According to DFT-r2SCAN, Fe₂PtPd [Pmm2] (non-spin-polarized) has a density of states within about 0.4 eV of the Fermi level of 1.782 states/eV per atom.
At the DFT-PBEsol level, Ti₅Al₃N₈ [C2/m] shows a density of states within about 0.4 eV of the Fermi level of 0.321 states/eV per atom.
At the DFT-r2SCAN level, NbVN₂ [Ama2] shows a density of states within about 0.4 eV of the Fermi level of 0.261 states/eV per atom.
At the DFT (LDA) level, rutile vanadium dioxide (ferromagnetic) shows a density of states within about 0.4 eV of the Fermi level of 0.572 states/eV per atom, a spin polarisation near the Fermi level of 73.42 % and a largest spin moment on one atom of 1.110 μB.
According to DFT-PBE, CuNi₄GaSe₈ [F-43m] (+1.5% biaxial strain in (110), no Poisson relaxation) has a density of states within about 0.4 eV of the Fermi level of 0.596 states/eV per atom.
At the PBE+D3(BJ) level, Hf₅S₆Se₂Te₂ [Cm] (+2% strain along [100], no Poisson relaxation) (remark: doubtful) shows a density of states within about 0.4 eV of the Fermi level of 0.126 states/eV per atom.
At the DFT-PBEsol level, Ti₈Mo₄CN₃ [P-3m1] (at 16 GPa) shows a density of states within about 0.4 eV of the Fermi level of 0.802 states/eV per atom.
At the optB86b-vdW level, CoPt2Ni [Cmmm] (remark: not the ground state) shows a density of states within about 0.4 eV of the Fermi level of 1.560 states/eV per atom and a largest spin moment on one atom of 1.767 μB.
According to r²SCAN+rVV10, Ti₃Co₃SiGe₂ [P-6] has a density of states within about 0.4 eV of the Fermi level of 0.615 states/eV per atom, a spin polarisation near the Fermi level of 3.35 % and a largest spin moment on one atom of 0.694 μB.
According to WC, Mn₄Ni₃Pd [Im-3m] has a density of states within about 0.4 eV of the Fermi level of 0.753 states/eV per atom and a largest spin moment on one atom of 3.438 μB.
According to DFT (LDA), Ga₃N₂Sb [P3m1] has a density of states within about 0.4 eV of the Fermi level of 0.222 states/eV per atom.
According to vdW-DF-cx, Hf₄Zr₂C₃N₃ [Cm] has a density of states within about 0.4 eV of the Fermi level of 0.234 states/eV per atom.
At the DFT-PBE level, Pt₁₀In₂CS [Pmmm] (at 1.5 GPa) shows a density of states within about 0.4 eV of the Fermi level of 0.389 states/eV per atom.
At the r²SCAN+rVV10 level, NiAl₅ [R-3c] shows a density of states within about 0.4 eV of the Fermi level of 0.421 states/eV per atom.
At the DFT-PBEsol level, LiVBr₄ [I4₁md] (remark: doubtful) shows a density of states within about 0.4 eV of the Fermi level of 0.531 states/eV per atom, a spin polarisation near the Fermi level of 99.98 % and a largest spin moment on one atom of 1.909 μB.
At the DFT-PBE level, Pb₃Si₄C₅Ge₂ [Cm] (at the lattice parameters of Sn₃Si₄C₅Ge₂) shows a density of states within about 0.4 eV of the Fermi level of 0.235 states/eV per atom.
At the DFT-PBE level, VSi [Amm2] shows a density of states within about 0.4 eV of the Fermi level of 0.639 states/eV per atom and an energy relative to the Cmmm structure of -33.59 meV/atom.
At the optB86b-vdW level, Hf₇ZrC₈ [C2/m] (at 10 GPa) shows a density of states within about 0.4 eV of the Fermi level of 0.141 states/eV per atom.
According to DFT-r2SCAN, Ta₃CN₂ [C2/m] (+1% strain along [100], no Poisson relaxation) has a density of states within about 0.4 eV of the Fermi level of 0.342 states/eV per atom, an energy relative to the unstrained cell of 1.655 meV/atom and a uniaxial stress, positive in tension of 5.037 GPa.
At the DFT (LDA) level, Co₈SiGe₃ [Imm2] (at 8 GPa) shows a density of states within about 0.4 eV of the Fermi level of 1.106 states/eV per atom.
At the DFT-r2SCAN level, Zr₃Al₃C₅ [P6₃/mmc] (+2% uniaxial deformation along [0001]) shows a density of states within about 0.4 eV of the Fermi level of 0.086 states/eV per atom, an energy relative to the unstrained cell of 5.159 meV/atom and a uniaxial stress, positive in tension of 6.689 GPa.
According to DFT (LDA), ZrCr₂MoN₄ [P3m1] (P3m1 ordered phase, 6% dissimilar pairs) has a density of states within about 0.4 eV of the Fermi level of 0.589 states/eV per atom and an energy relative to the P3m1 order with 12% unlike pairs of 8.358 meV/atom.
At the DFT-PBEsol level, CrTi4NbN6 [P-3m1] (-1% uniaxial strain along [0001]) (remark: doubtful) shows a density of states within about 0.4 eV of the Fermi level of 0.433 states/eV per atom, a largest spin moment on one atom of 2.064 μB and an energy relative to the unstrained cell of 1.112 meV/atom.
At the DFT-PBEsol level, LuPt₄P₂ [P4₂/mnm] shows a density of states within about 0.4 eV of the Fermi level of 0.329 states/eV per atom, a shear modulus (Hill average) of 49.19 GPa, a Young's modulus (Hill average) of 136.3 GPa, an elastic constant C11 of 242.3 GPa, an elastic constant C12 of 179.5 GPa and an elastic constant C13 of 170.2 GPa.